First-principles data

r2SCAN meta-GGA run on In-Ga-O in the amorphous phase (In:Ga at. ratio 1:1), O atom (neighbours Ga at 1.87 Å (which has 4 O), In at 2.15 Å (6 O), In at 2.19 Å (6 O); 3.26 Å from the defect) at an O vacancy (charge +2; the missing O was bonded to 1 In and 2 Ga; nearest metals Ga at 1.8 Å, In at 2.3 Å, Ga at 2.7 Å, Ga at 2.8 Å and In at 3.2 Å) (remark: not checked against measurements; a learned potential made the glass; includes a lasting rearrangement of the glass; without the cell's charged background, about 0.2 eV higher per unit of positive charge; with the core hole its sign may differ) finished: O 1s BE shift (initial state only) vs. mean O BE of the defect-free film = -0.73 eV, initial-state O 1s core-level shift (CLS) from the same atom's binding energy in the pristine structure = -0.56 eV
RPBE run on S monomer on Co(0001) finished: shortest adatom–Co bond length at the saddle point of the hop with the lowest activation energy = 2.16 Å, height h at the TS of the most favorable hop, above the top atom of the clean surface = 1.68 Å, q_Bader at the saddle point of the easiest hop = -0.62 e, Hirshfeld spin moment (absolute value) of the diffusing adatom at the top of the lowest hopping barrier = 0.12 Bohr magnetons
RPBE//rev-vdW-DF2 run on SiH₄ on F-precovered Mo(110) (10.7 F/nm²), 1.12 nm² cell (remark: the same calculation in rev-vdW-DF2 missed its lab check on clean surfaces; the layer rearranges into a higher form than its reference, and a lower one may exist; an adsorbed state may be short-lived; it may split as it lands; the layer has a lower arrangement that the search missed) finished: adsorption energy (negative values indicate binding) = -0.56 eV, change in E_ads with respect to the pristine surface (positive = less strongly bound) = 1.27 eV
transition-state theory on HSE06-D3(BJ)//r2SCAN+rVV10 run on OH-terminated amorphous SiO₂ (4.1 OH nm⁻²), reaction O-[C4H12NSi]* + WCl5 → O-WCl4* + [C4H12NSi]Cl at a full inhibitor layer of bis(dimethylamino)dimethylsilane (bound by SiMe2(NMe2)2 + H* → SiC4H12N* + C2H7N; 2.1 per nm²), less one molecule per cell,, 1.45 nm² cell, gas at 10 Pa (remark: not checked against measurements; one patch of a glass that a learned potential made; the reference layer relaxed to a lower form; the slab has a lower form; with estimated vibrations) finished: log₁₀ of the net reaction rate per surface site (s⁻¹) at 250 °C, side reactions ignored = -13.7, log₁₀ of the net reaction rate per surface site (s⁻¹) at 400 °C, side reactions ignored = -10.8, log₁₀ of the net reaction rate per surface site (s⁻¹) at 550 °C, side reactions ignored = -8.9
HSE06 on r2SCAN geometries run on In-Zn-O in the amorphous phase (In:Zn at. ratio 1:2), O atom (bonded to 2 In and 2 Zn; 3.37 Å from the defect) at interstitial H (charge -1; as a hydroxyl; nearest metals Zn at 2.3 Å, Zn at 2.6 Å, Zn at 2.6 Å, Zn at 2.6 Å and Zn at 2.7 Å) (remark: such values missed their lab check; a learned potential made the glass; it may ionize in a larger cell; metals trap two of the electrons, and in HSE06 such forms are almost never as stable as charge +1) finished: oxygen-17 quadrupolar coupling C_Q = 1.50 MHz
HSE06 hybrid DFT run on baddeleyite-type hafnium oxide, Mo dopant on a Hf site, charge +1, spin 1/2, about C1 symmetry, nucleus: O with 1 Mo at 1.89 Å and 2 Hf at 2.16 to 2.20 Å, 1.89 Å from the atom with the most spin finished: principal component of A(¹⁷O) with the smallest absolute value = 6.86 MHz, ¹⁷O HFC principal value Aii (second largest in magnitude) = -11.3 MHz, largest-magnitude principal value of the ¹⁷O hyperfine tensor = 15.0 MHz, core spin-polarisation contribution to A_iso(¹⁷O) = 0.68 MHz
transition-state theory on optB88-vdW//r2SCAN+rVV10 run on clean (110) surface of tungsten, tetrakis(dimethylamido)hafnium adsorbed on a full inhibitor layer of thiophene (bound by thiophene → C4H4S*; 2.7 per nm²), less one molecule per cell,, 1.48 nm² cell, gas at 10 Pa (remark: not checked against measurements; with estimated vibrations) finished: base-10 logarithm of the equilibrium fractional coverage of the intact adsorbate at 250 °C, without reactions = -4.8
DD-RSH-CAM run on Al7BN8 (space group Cm), Mo on Al's site, an ordered alloy, on the 4b site with 4 N neighbours at a mean 1.90 Å (remark: less sure for a partly filled d or f shell) finished: acceptor level (-1/0) above Ev = 4.25 eV, acceptor level (-1/0) below Ec = 1.66 eV, double acceptor level (-2/-1) above Ev = 4.61 eV, double acceptor level (-2/-1) below Ec = 1.30 eV
B2GP-PLYP-D3(BJ)//ωB97X-D3(BJ) run on reaction H₂S₂(g) → HSS(g) + H(g), parent molecule: disulfane (remark: not checked against measurements) finished: bond dissociation energy at 0 K = 2.98 eV
r2SCAN (VASP) run on Al (aluminum) (space group #225), Y_Al at the (111) intrinsic stacking fault finished: QTAIM charge of Y in the site adjacent to the fault plane = 1.2 e, closest yttrium–aluminum contact at the position nearest the plane of the fault = 2.915 Å, distance of the Y atom from its nominal position when occupying the site nearest the fault plane = 0.10 Å, net atomic charge of Y from Bader analysis, far from the fault = 1.2 e, minimum Y–Al distance far from the fault plane = 2.920 Å, off-center displacement of Y far from the fault = 0.00 Å
r2SCAN+rVV10 + spin-orbit coupling run on Se_Mo in free-standing monolayer 2H-MoSe₂ (remark: an unsure charge correction; such values missed their lab check) finished: double acceptor level (-2/-1) above Ev = 2.09 eV, double acceptor level (-2/-1) below Ec = -0.62 eV, defect level ε(-1/-2) with respect to the vacuum level = -3.39 eV
LAK on r2SCAN geometries run on amorphous In-Ga-Zn oxide (In:Ga:Zn = 2:1:1), O atom (bonded to 2 In and 1 Zn at 1.90 to 2.05 Å), defect-free, quenched sample 2 (remark: such values missed their lab check; a learned potential made the glass) finished: oxygen-17 quadrupolar coupling C_Q = 3.86 MHz
scalar-relativistic MP2 run on Be + Si system (two neutral atoms in free space), lowest electronic state found, relative to the separate atoms (remark: not checked against measurements) finished: interaction energy at a separation of 0.05 Å = 11511.8 eV, interaction energy at a separation of 0.07 Å = 7363.6 eV, interaction energy at a separation of 0.1 Å = 4394.7 eV, interaction energy at a separation of 0.125 Å = 3090.8 eV, interaction energy at a separation of 0.15 Å = 2279.8 eV, interaction energy at a separation of 0.2 Å = 1380.5 eV
r2SCAN-D4/SMD//B3LYP-D4 run on the aqueous cleavage of the Si-Br bond of SiH(SiH3)2-Br (a cluster model of silicon after a halogen's etch) by water (helped by HF), 3 further explicit waters, etchant at 1 mol/L, associative path (remark: this method missed its lab check) finished: Gibbs energy change ΔG for forming the prereaction complex from the separated reactants at 25 °C = 30.7 kJ/mol, G_rel of the intermediate (adduct, 25 °C, separated reactants as reference) = 23.4 kJ/mol, Gibbs free energy of TS2 (Si–Br bond cleavage with 2 H transfers) relative to the separated reactants at 25 °C = 19.2 kJ/mol, G(product complex) − G(separated reactants) at 25 °C = -2.1 kJ/mol
rev-vdW-DF2 on r2SCAN+rVV10 geometries run on phosphosilicate glass with one P to eight Si (modelled as Si32P4O74), reaction P=O + NH3 → P(NH2)-OH of one molecule with one P=O bond, at one 1.45 Å bond picked as typical, with the attacked P bonded to 4 O, and the double bond's O to 1 P (remark: not checked against measurements; the glass is a bond-switching model) finished: initial-state energy (molecule next to the bond) referenced to the free gas and the bare glass = -0.37 eV
HISS run on O vacancy decorated with NH near the interface of amorphous HfO₂ on amorphous In₂O₃, 1.0 Å into the amorphous HfO2 from interface 1 (remark: one site in one model; a metastable level in HSE06; the passivant doesn't stay bonded at the defect; its depth differs with its charge; the same calculation in HSE06 missed its lab check) finished: (+3/+2) charge transition level above the a-In₂O₃ VBM = 2.18 eV